DFT results

According to rev-vdW-DF2, an ordered monolayer of the sulfonic acid C12H26O3S (R-SO3H → RSO3* + H*, R = dodecyl, H* on a surface anion) on ZrO$_{2}$($\bar{1}$11) (monoclinic, clean surface) (remark: this kind of calculation missed its lab check) has a preferred areal density based on per-molecule energy (2.25 versus 4.51) of 2.25 molecules/nm².
At the r²SCAN+rVV10 on rev-vdW-DF2 geometries level, an ordered monolayer of the sulfonic acid C4H10O3S (R-SO3H → RSO3* + H*, R = butyl, H* on a surface anion) on WO$_{3}$(001) (monoclinic, clean surface) (remark: this kind of calculation missed its lab check; at one density or more, protons moved, so the layer isn't quite the equation's product) shows a preferred areal density based on per-molecule energy (1.84 versus 3.69) of 1.84 molecules/nm².